Calculated properties

According to PBEsol, ordered Hf0.5Ti0.5O2 in #119 (uniaxial strain ∥ [001]: +2%) (remark: without LO-TO splitting) has a highest Γ-point phonon frequency of 689 cm-1.
At the PET-OMat-S (machine-learned potential) level, Ga4PAs2Sb in #6 (remark: without LO-TO splitting) shows a highest Γ-point phonon frequency of 321 cm-1.
At the PET-MAD-S 1.6 (machine-learned potential) level, ZrSnS4 in P-4m2 (remark: without LO-TO splitting) shows a highest Γ-point phonon frequency of 382 cm-1.
At the r2SCAN+D4 level, In2GaPSb2 in #156 (remark: without LO-TO splitting) shows a highest Γ-point phonon frequency of 308 cm-1.